DFT-r2SCAN gives the Si–vacancy complex (Si_Hf–Vac_O) in baddeleyite-type hafnium(IV) oxide (charge +2, at a 3-fold site of O and a 4-fold site of O, C1 symmetry, local vibrational mode: the highest of 2) (remark: its lab check passed, but had no case like this; may lie within the host's longitudinal optical band) a harmonic wavenumber ν̃ of 851 cm^-1 and a harmonic vibrational frequency with silicon-30 substituted for the defect's silicon-28 atom of 847 cm^-1.
DFT-r2SCAN gives one added water molecule (whole or as two hydroxyls) in amorphous Ga-Zn oxide (Ga:Zn = 5:1) (at a site beside a void where it rests at charge 0 as two hydroxyls, with O bonded to Ga at 1.91 Å, Zn at 2.08 Å, and O bonded to Ga at 1.95 Å, Zn at 2.08 Å, Ga at 2.09 Å, Fermi level at the conduction band minimum, against water vapour) (remark: a learned potential made the glass; not checked against measurements, and a related check on crystals missed; without dispersion; one site in one model) a ΔE_f (charge 0) of -0.78 eV.
PBEsol on HSE06 geometries gives Cu at an interstitial site (Cuᵢ) in sapphire (aluminum(III) oxide) (q = +3, S = 1, approximate S₆ symmetry) a total net spin on aluminum atoms of 0.01 electrons, a total net spin on copper atoms of 0.87 electrons and a total net spin on oxygen atoms of 1.12 electrons.
r2SCAN+rVV10 predicts that one H2O molecule in porous OSG (SiCOH) network of composition Si₂₇C₁₈O₄₅H₅₄ with three Si atoms for every two methyl groups (one amorphous cell, at the diffusion path's bottleneck, nearest atom 2.4 Å from its center in the gas-free matrix, minimum penetrant–matrix distance H–H 2.32 Å) (remark: this method missed its lab check on average over such films; the glass is a bond-switching model; one of the path's saddles is unconfirmed, so the barrier may be too low; a lower path may be missing) has a permeation activation energy E_P (maximum along the most favorable pathway through the glass, measured from the free gas) of -0.20 eV, a migration energy E_m (deepest site to the peak of the lowest-barrier path across the glass) of 0.31 eV and a change in the permeation barrier due to zero-point motion of 0.04 eV.
RPBE//r2SCAN+rVV10 gives the etch step *Zn + *OH + HI(g) → *Zn-I + H2O(g) (HI turning OH into H2O, with its I going to Zn) on amorphous InGaZnO₄ slab with an areal density of 6.9 OH per nm² (1.16 nm² slab cell) (remark: not checked against measurements; no saddle was found; one patch of a glass that a learned potential made; the barrier from the intact adsorbed state is unknown; the surface is metastable, as it has a lower form) a highest overall barrier between any state and a later state, with the desorption step counted of 0.00 eV.
ωB97M-V//PBE0-D3(BJ) predicts that gaseous GaMe has a ground-state 2S+1 of 1.
ωB97M-V without VV10//ωB97X-D3(BJ) predicts that gaseous Cu(dmap) (name: (1-dimethylamino-2-propoxo)copper) (remark: not checked against measurements) has a mean static electronic polarisability of 14.6 Å3.
r2SCAN+rVV10 gives a free-standing (100) film of 8 cation layers cut from tetragonal (P42/nmc) ZrO2 (indexed on a 3.6 × 3.6 × 5.2 Å cell, 1×2 cell, bare) (remark: not checked against measurements; it may have no barrier to the lower form; only metastable) a surface stress f_xx (x along the 5.20 Å cell edge, tensile > 0) of 0.19 N/m, a tension-positive surface stress at right angles to the cell's 5.20 Å side of 7.81 N/m and an absolute off-diagonal component of the surface stress tensor, with one axis along the 5.20 Å cell edge of 0.09 N/m.
PBEsol + a Boltzmann size-effect model gives D022 titanium trialuminide (D0_22 phase, single-crystalline, specularity parameter p = 0, average over crystal orientations) (remark: not checked against measurements; its bulk resistivity comes from a calculation that missed its lab check) a ρ_film (5 nm, 295 K) of 22.8 μΩ·cm, a ρ_film (10 nm, 295 K) of 16.5 μΩ·cm, a ρ_film (20 nm, 295 K) of 13.1 μΩ·cm and a ρ_film (50 nm, 295 K) of 11.0 μΩ·cm.
optB88-vdW//rev-vdW-DF2 gives the reaction Mo((CH3)3CN)2(N(CH3)2)2* → Mo((CH3)3CN)(N(CH3)2)2* + (CH3)3CN* on Mo/N-terminated β-Mo2N(001) (remark: this method puts whole depositions too far uphill) a ΔE of reaction with adsorbates at infinite separation of -0.04 eV.
PBEsol ΔSCF on r2SCAN+rVV10 geometries gives a C atom (in C7H9; bonded to H and 2 C, and to Ru of the surface; C-C 1.43 to 1.45 Å, C-surface Ru 2.23 Å; one of 3 alike) of the adsorbed product of the step Ru(EtCp)2 → Ru(EtCp)* + EtCp* on (2×2)-O/Ru(0001) (0.25 ML, hcp hollow) (adsorption density 0.99 nm⁻²) (remark: not checked against measurements; the product may have lower forms) a C 1s core-level shift (CLS), vacuum-aligned by adding the adsorbate-free surface's work function, referenced to C bonded to H, 2 C and Ru in an isolated Ru(EtCp)2 molecule (heavy-neighbour distances 1.43, 1.43 and 2.18 Å) of -0.39 eV.
RPBE//rev-vdW-DF2 predicts that decomposition of adsorbed CH₂CHC to adsorbed CH₂ and adsorbed CHC on Co/Si-terminated CoSi(100) has a forward activation barrier from the adsorbed reactant of 1.53 eV.